Relaxed structures from a DFT study of a neutral In atom on Si's site in clean Si(001)-2×1, strained by +3.0% in its plane

They can include metastable forms and reference structures, such as a clean host or a free molecule. Learned potentials proposed many of the starting structures, and made any amorphous part.

A slab (H32InSi223, net moment 1 μB), relaxed in r2SCAN+rVV10 with the first 64 atoms held:
256
Lattice="15.836 0 0 0 15.836 0 0 0 30" pbc="T T F"
H 1.154 1.98 6
H 2.805 1.98 6
H 5.113 1.98 6
H 6.764 1.98 6
H 9.072 1.98 6
H 10.723 1.98 6
H 13.031 1.98 6
H 14.682 1.98 6
H 1.154 5.939 6
H 2.805 5.939 6
H 5.113 5.939 6
H 6.764 5.939 6
H 9.072 5.939 6
H 10.723 5.939 6
H 13.031 5.939 6
H 14.682 5.939 6
H 1.154 9.898 6
H 2.805 9.898 6
H 5.113 9.898 6
H 6.764 9.898 6
H 9.072 9.898 6
H 10.723 9.898 6
H 13.031 9.898 6
H 14.682 9.898 6
H 1.154 13.857 6
H 2.805 13.857 6
H 5.113 13.857 6
H 6.764 13.857 6
H 9.072 13.857 6
H 10.723 13.857 6
H 13.031 13.857 6
H 14.682 13.857 6
Si 0 1.98 6.942
Si 3.959 1.98 6.942
Si 7.918 1.98 6.942
Si 11.877 1.98 6.942
Si 0 5.939 6.942
Si 3.959 5.939 6.942
Si 7.918 5.939 6.942
Si 11.877 5.939 6.942
Si 0 9.898 6.942
Si 3.959 9.898 6.942
Si 7.918 9.898 6.942
Si 11.877 9.898 6.942
Si 0 13.857 6.942
Si 3.959 13.857 6.942
Si 7.918 13.857 6.942
Si 11.877 13.857 6.942
Si 0 0 8.273
Si 3.959 0 8.273
Si 7.918 0 8.273
Si 11.877 0 8.273
Si 0 3.959 8.273
Si 3.959 3.959 8.273
Si 7.918 3.959 8.273
Si 11.877 3.959 8.273
Si 0 7.918 8.273
Si 3.959 7.918 8.273
Si 7.918 7.918 8.273
Si 11.877 7.918 8.273
Si 0 11.877 8.273
Si 3.959 11.877 8.273
Si 7.918 11.877 8.273
Si 11.877 11.877 8.273
Si 1.98 0 9.596
Si 5.939 0 9.605
Si 9.898 0 9.597
Si 13.857 0 9.605
Si 1.979 3.96 9.596
Si 5.938 3.959 9.605
Si 9.897 3.959 9.597
Si 13.856 3.959 9.605
Si 1.98 7.918 9.596
Si 5.939 7.918 9.605
Si 9.898 7.918 9.597
Si 13.857 7.918 9.605
Si 1.979 11.875 9.595
Si 5.939 11.877 9.605
Si 9.897 11.877 9.597
Si 13.856 11.877 9.605
Si 1.98 1.981 10.921
Si 5.938 1.98 10.936
Si 9.897 1.98 10.923
Si 13.857 1.98 10.936
Si 1.98 5.939 10.921
Si 5.938 5.939 10.936
Si 9.897 5.939 10.923
Si 13.856 5.939 10.936
Si 1.979 9.896 10.921
Si 5.939 9.897 10.936
Si 9.897 9.898 10.922
Si 13.857 9.897 10.936
Si 1.979 13.854 10.917
Si 5.938 13.856 10.936
Si 9.897 13.856 10.921
Si 13.857 13.856 10.936
Si 0.009 1.98 12.256
Si 3.95 1.981 12.257
Si 7.926 1.98 12.257
Si 11.869 1.98 12.257
Si 0.009 5.94 12.256
Si 3.95 5.94 12.256
Si 7.926 5.939 12.258
Si 11.868 5.94 12.258
Si 0.009 9.896 12.257
Si 3.95 9.897 12.256
Si 7.926 9.897 12.258
Si 11.869 9.898 12.257
Si 0.011 13.856 12.253
Si 3.947 13.853 12.253
Si 7.927 13.855 12.257
Si 11.868 13.856 12.257
Si 0.013 -0.001 13.581
Si 7.926 -0.001 13.585
Si 11.863 -0.001 13.584
Si 0.014 3.961 13.584
Si 3.949 3.962 13.586
Si 7.93 3.96 13.586
Si 11.868 3.96 13.586
Si 0.009 7.918 13.587
Si 3.945 7.919 13.586
Si 7.927 7.918 13.588
Si 11.863 7.92 13.587
Si 0.018 11.877 13.582
Si 3.949 11.875 13.585
Si 7.933 11.875 13.587
Si 11.869 11.877 13.587
Si 3.939 15.832 13.578
Si 1.977 0.002 14.941
Si 9.894 0.001 14.94
Si 1.982 3.962 14.94
Si 5.94 3.961 14.889
Si 9.899 3.96 14.94
Si 13.861 3.961 14.886
Si 1.977 7.921 14.942
Si 5.934 7.919 14.889
Si 9.895 7.919 14.943
Si 13.853 7.919 14.889
Si 1.983 11.877 14.942
Si 5.941 11.874 14.887
Si 9.901 11.873 14.944
Si 13.865 11.879 14.884
Si 5.927 15.827 14.875
Si 13.858 15.833 14.879
Si 5.922 1.968 16.186
Si 13.86 1.975 16.192
Si 5.94 5.942 16.21
Si 13.851 5.94 16.207
Si 5.941 9.897 16.208
Si 13.865 9.902 16.201
Si 5.935 13.853 16.2
Si 13.864 13.858 16.2
Si 1.977 1.985 16.282
Si 9.894 1.982 16.281
Si 1.978 5.942 16.281
Si 9.897 5.939 16.281
Si 1.983 9.899 16.285
Si 9.901 9.894 16.29
Si 1.982 13.858 16.28
Si 9.899 13.856 16.279
Si 7.853 1.968 17.546
Si 3.998 1.981 17.571
Si 11.927 1.98 17.557
Si 15.79 1.986 17.568
Si 3.997 5.943 17.573
Si 7.881 5.941 17.576
Si 11.911 5.934 17.576
Si 15.792 5.947 17.569
Si 4.004 9.901 17.575
Si 7.877 9.893 17.581
Si 11.932 9.898 17.569
Si 15.798 9.903 17.576
Si 4 13.855 17.572
Si 7.874 13.85 17.564
Si 11.925 13.858 17.562
Si 15.8 13.861 17.573
Si 4.024 0 18.898
Si 11.949 0.004 18.885
Si 15.802 0.008 18.897
Si 7.817 3.941 18.866
Si 11.906 3.948 18.897
Si 3.989 3.964 18.902
Si 15.748 3.97 18.893
Si 4.032 7.921 18.903
Si 7.895 7.914 18.921
Si 11.96 7.916 18.898
Si 15.802 7.922 18.905
Si 4 11.879 18.905
Si 7.851 11.876 18.902
Si 11.927 11.882 18.893
Si 15.778 11.883 18.905
Si 7.872 15.832 18.883
Si 9.837 3.82 20.025
Si 2 0.014 20.116
Si 1.941 3.96 20.093
Si 2.004 7.92 20.114
Si 9.948 8.012 20.099
Si 1.968 11.881 20.122
Si 9.892 11.897 20.096
Si 9.913 15.792 20.081
Si 5.959 0.001 20.337
Si 13.877 0.015 20.333
Si 13.843 11.886 20.346
Si 5.914 3.968 20.352
Si 13.826 3.974 20.359
Si 5.962 7.923 20.356
Si 13.882 7.917 20.357
Si 5.923 11.882 20.353
Si 9.897 1.911 21.347
Si 1.969 1.994 21.398
Si 1.97 5.934 21.377
Si 2.004 9.903 21.411
Si 9.912 9.954 21.389
Si 2.001 13.862 21.405
Si 9.905 13.852 21.393
In 9.889 5.86 21.555
Si 5.918 1.985 21.709
Si 13.865 1.992 21.716
Si 5.856 5.951 21.748
Si 5.95 9.898 21.727
Si 13.842 9.902 21.718
Si 5.95 13.87 21.726
Si 13.84 13.877 21.709
Si 13.932 5.948 21.767
Si 11.735 1.956 22.848
Si 3.824 1.905 22.917
Si 8.033 2.039 22.872
Si 0.123 2.107 22.932
Si 0.179 5.821 22.932
Si 3.775 6.028 22.912
Si 3.851 9.804 22.921
Si 11.75 9.837 22.934
Si 0.112 9.917 22.892
Si 8.069 9.966 22.885
Si 8.056 13.764 22.912
Si 0.11 13.854 22.884
Si 3.847 13.965 22.915
Si 11.748 13.993 22.917
Si 12.039 6.09 23.225
Si 7.713 5.969 23.255
Si 8.947 0.005 23.627
Si 1.034 0.056 23.611
Si 2.918 3.956 23.625
Si 1.048 7.885 23.623
Si 10.883 11.909 23.628
Si 11.087 4.079 23.716
Si 8.857 7.89 23.718
Si 3.152 11.885 23.753
Si 0.863 11.887 23.942
Si 8.743 4.017 23.984
Si 11.171 0.073 24.248
Si 8.655 11.864 24.249
Si 3.251 0.018 24.259
Si 0.701 3.958 24.338
Si 3.26 7.917 24.271
Si 11.159 7.981 24.344
